First-principles data

Ti2WAl9 in P4/mmm, Zr substituting for Ti, 1 in 4 | PBEsol | density of states within about 0.4 eV of the Fermi level: 0.577 states/eV per atom